First-principles data

Mg₂ZnSnO₄ (space group C2/m, no. 12); DFT-PBEsol (remark: doubtful: it relaxed to a cell whose proportions differ from the given one's by over 8%); polycrystalline longitudinal elastic wave velocity v_l 6.030 km/s; polycrystalline transverse sound velocity 3.027 km/s; Θ_D (elastic) 451.8 K
fluorite-type cobalt disilicide (space group Fm3̄m, no. 225); GFN1-xTB (tight binding); polycrystalline longitudinal elastic wave velocity v_l 7.066 km/s; polycrystalline transverse sound velocity 3.088 km/s; Θ_D (elastic) 434.1 K [measured: Debye temperature = 520 K (calorimetric, low-temperature specific heat)]
UPdCu4 (space group F-43m); MACE-MPA-0 (machine-learned potential); polycrystalline longitudinal elastic wave velocity v_l 4.190 km/s; polycrystalline transverse sound velocity 2.172 km/s; Θ_D (elastic) 295.0 K
beta-iron monoboride; DFT-PBEsol; polycrystalline longitudinal elastic wave velocity v_l 8.447 km/s; polycrystalline transverse sound velocity 4.512 km/s; Θ_D (elastic) 759.5 K
BTO (space group Pm3̄m, no. 221), pressurized to 12 GPa; rigid-ion Morse (force field); polycrystalline longitudinal elastic wave velocity v_l 7.501 km/s; polycrystalline transverse sound velocity 4.109 km/s; Θ_D (elastic) 595.2 K [measured: BaTiO3 (P4mm) at ambient pressure: longitudinal speed of sound = 5.5 km/s (sample density 5.6 g/cm3), transverse speed of sound = 3.03 km/s (293 K, sample density 5.5 g/cm3)]
Ta₂Mn₂Cr₃Ru (space group Pmmm, no. 47); DFT-PBEsol (remark: doubtful); polycrystalline longitudinal elastic wave velocity v_l 5.518 km/s; polycrystalline transverse sound velocity 3.093 km/s; Θ_D (elastic) 432.6 K
Ba₂GaSbO₆ (space group Fm3̄m, no. 225); PET-MAD-S 1.6 (machine-learned potential); polycrystalline longitudinal elastic wave velocity v_l 6.275 km/s; polycrystalline transverse sound velocity 3.639 km/s; Θ_D (elastic) 509.9 K
CaGeSe₂ (space group Fd3̄m, no. 227); PET-OMat-S (machine-learned potential); polycrystalline longitudinal elastic wave velocity v_l 4.657 km/s; polycrystalline transverse sound velocity 2.734 km/s; Θ_D (elastic) 308.5 K